Calculated properties

Compound, Space group, Case, Theory, Remark, Result
TiPd2, No. 71, -, GGA-PBEsol, -, ρ(300 K) 14.5 micro-ohm cm
magnesium germanium nitride (MgGeN2), No. 166, +1.5% (10-10) biaxial strain, PET-OMAD-S (machine-learned potential), -, V/N 9.7 Å^3/atom
Mg3PtZn3Ge2, No. 189, -, optB88-vdW, -, formation energy -0.37 eV atom⁻¹
HfV3P2, No. 107, "+1.5% equibiaxial strain in (110), other strain components zero", MS-B86bl, -, calculated band gap 0.00 eV
IST (In3SbTe2), No. 71, -, HSE, -, V/N 29.1 Å^3/atom
CsRbPdCl4, No. 47, -, N12, doubtful, direction-averaged hole mass m_h (harmonic mean) 5.361 mₑ
BaAl2Si2, No. 164, -, HSE, -, calculated band gap 0.00 eV
VFe4, No. 139, -, PBEsol+DMFT, -, long-time d-shell moment in the paramagnet (maximum over sites) 2.041 μ_B; max. instantaneous d moment 2.485 μ_B
TiNb3, Immm, -, r²SCAN, without LO-TO splitting, highest phonon wavenumber at q = 0 (without LO–TO splitting) 219 1/cm
CaNiLiGa, No. 160, -, r²SCAN, -, "near-Fermi-level density of states (DOS, window half-width ≈ 0.2 eV) 0.595 states/eV per atom"
CdZr3N, No. 47, -, MACE-MPA-0 (machine-learned potential), without LO-TO splitting, highest phonon wavenumber at q = 0 (without LO–TO splitting) 468 1/cm
YPt2Cu, No. 123, keeping the YPt2Pd lattice, HSE, -, "near-Fermi-level density of states (DOS, window half-width ≈ 0.2 eV) 0.165 states/eV per atom; mean carrier speed at the Fermi energy 8.228 10⁵ m/s"